With r²SCAN + spin-orbit coupling, we obtain for orthorhombic potassium manganese scandium sulfide (KMnScS3) [Cmcm] a μ_orb of Mn (spins ∥ [0.13 1 0]) of 0.007 μB and an orbital contribution to the Mn magnetic moment with spins oriented along the c axis of 0.005 μB.